LaHg2Cd in Fm-3m, No. 225; DFT-r2SCAN; permittivity at 633 nm (ε1): -9.9; permittivity at 633 nm (ε2): 8.8